Computed values

formula, system, functional, remark, result
alpha-Al2O3, "point defect C_O, q = -2, defect density 1×10²⁰ cm⁻³, without phonon-carrier scattering, orientational average", r2SCAN + T-matrix and Boltzmann transport, this method missed its lab check on dopants that give free carriers; the defect's scattering is probably a little low; the change in the bonds probably reaches beyond the atoms calculated, lattice thermal conductivity at 300 K (free paths limited by boundaries to 20 nm) 11.4 W/(m K); lattice thermal conductivity at 300 K (free paths limited by boundaries to 100 nm) 18.9 W/(m K); lattice thermal conductivity at 300 K (free paths limited by boundaries to 1000 nm) 28.3 W/(m K)
(101)-oriented TiO2/SnO2 superlattice in the rutile structure, "(m, n) = (2, 1) cation layers, stress σ = 0, space group P21/c", r2SCAN+rVV10, not checked against measurements; the rutile cell can't hold a distortion that may lower it, effective coordination number of Sn 6; largest displacement of Sn from its ideal site 0.00 Å; largest displacement of O from its ideal site 0.10 Å
gas-phase reaction AlMe2(CH2tBu) → AlMe2 + CH2tBu, -, PBE0-D3(BJ), not checked against measurements, bond dissociation enthalpy at 298 K 314.0 kJ/mol; reaction entropy at 298 K and 1 bar 185 J/(mol K)
the reaction OH* → H* + O* on Si-terminated tetragonal MoSi2(112) precovered with 12.1 O per nm², 1.24 nm² cell, r2SCAN+rVV10//rev-vdW-DF2, "the same calculation in rev-vdW-DF2 missed its lab check on clean surfaces' barriers; the surface itself rearranges; the layer rearranges into a higher form than its reference, and a lower one may exist; the layer has a lower arrangement that the search missed; the barrier may be too high, as the path starts above the reactants' lowest state; may include a further rebuilding of the surface", activation barrier from the adsorbed reactant 1.97 eV; reverse activation barrier from the separately adsorbed products 1.55 eV